DFT-r2SCAN gives Pd15Si8 in P6_3/m (NSP calculation) a ρ of 9.33 g/cm3, a cohesion energy of 4.97 eV per atom and a D(E_F) of 0.13 per eV per atom.
DFT-PBEsol gives CoYC in P4_2/mmc a ρ of 6.05 g/cm3, a formation energy ΔE_cp relative to the most competing phases of -9 meV/atom and a D(E_F) of 0.76 per eV per atom.